DFT results

Within r2SCAN, ScFe4Si2 [Pnnm] (no spin) is found to have a cell volume per atom of 12.2 Å3/atom. Within r2SCAN, LiNbSi$_2$O$_7$·3H$_2$O [P1] is found to have a cell volume per atom of 9.6 Å3/atom.